First-principles data

Pb hopping along CH2(for O)-Si⁴⁺-O at a Si(110)/SiO2 interface, model D (around 29: Si-O-Si 158° and 144°) at +4.7% strain was studied in hybrid DFT (HSE06), where its ΔE_f referenced to the same atom in the Si crystal equals 2.26 eV and its ΔE of the hop equals -0.667 eV.
Within PET-MAD (a learned potential), the Ge jump along the O-Si⁴⁺-O unit at site 4, with Si-O-Si angles of 126° and 162°, in model A of the Si(001)/SiO2 interface strained by -3.6% is found to have a ΔE_f referenced to the same atom in the Si crystal of 4.15 eV and a ΔE of the hop of 0.596 eV.
O-to-O hopping of phosphorus across Si⁴⁺ in glassy SiO2 (model A, around site 27, ∠SiOSi = 126° and 129°) was studied in hybrid DFT (HSE06), where its ΔE_f referenced to the same atom in the Si crystal equals 3.04 eV, its ΔE of the hop equals -0.613 eV and its diffusion barrier equals 3.72 eV.
Within PET-MAD (a learned potential), Si hopping along O-Si⁴⁺-O at a Si(001)/SiO2 interface, model A (around 30: Si-O-Si 161° and 154°) is found to have a ΔE_f referenced to the same atom in the Si crystal of 4.35 eV and a ΔE of the hop of -0.193 eV.
Within r²SCAN (CP2K, relaxed), Na hopping along Al(for Si⁴⁺)-O-Si⁴⁺ in amorphous SiO2, model B (across 2: Si-O-Si 117°) is found to have a ΔE_f referenced to the same atom in the Si crystal of -7.13 eV and a ΔE of the hop of 0.174 eV.
Within PET-MAD (a learned potential), Be diffusing in a-SiO2 along the O-Si⁴⁺-O path (model E, site 141, Si-O-Si bond angles of 164° and 120°) is found to have a ΔE_f referenced to the same atom in the Si crystal of 1.69 eV and a diffusion barrier of 0.255 eV.
Within PET-MAD (a learned potential), the As jump along the O-Si⁴⁺-O unit around site 18 (Si-O-Si bond angles of 138° and 131°) in model D of the Si(111)-SiO2 interface is found to have a ΔE_f referenced to the same atom in the Si crystal of 4.03 eV and a ΔE of the hop of 1.28 eV.
Within PET-MAD (a learned potential), the K jump along the O-Si⁴⁺-O unit at site 7, with Si-O-Si angles of 131° and 127°, in model A of the Si(111)/SiO2 interface strained by -2.4% is found to have a ΔE_f referenced to the same atom in the Si crystal of -6.57 eV and a ΔE of the hop of 4.37 eV.
Within PET-MAD (a learned potential), antimony diffusion via Si⁰–Si²⁺–O in thick SiO2/Si(001) interface model C (entry 30: d(Si–Si) = 2.33 Å, ∠Si–O–Si = 141°) is found to have a ΔE_f referenced to the same atom in the Si crystal of 3.59 eV and a ΔE of the hop of -0.935 eV.
Within HSE06 (VASP, on a learned potential's structure), C hopping along O-Si⁴⁺-O in amorphous SiO2, model A (around 5: Si-O-Si 119° and 156°) is found to have a ΔE_f referenced to the same atom in the Si crystal of 4.42 eV and a ΔE of the hop of 0.403 eV.
thallium diffusing along Si³⁺–O–Si⁴⁺ bridge 33 (bond angle 149°) in SiO2/Si(111) interface model A strained by -3.8% was studied in PET-MAD (a learned potential), where its ΔE_f referenced to the same atom in the Si crystal equals -2.35 eV and its ΔE of the hop equals 8.20 eV.
Within PET-MAD (a learned potential), B hopping along Si⁰-Si²⁺-O at a Si(001)/SiO2 interface, model A (entry 32: Si-Si 2.36 Å, Si-O-Si 142°) at +2.0% strain is found to have a ΔE_f referenced to the same atom in the Si crystal of 1.97 eV and a ΔE of the hop of -0.000122 eV.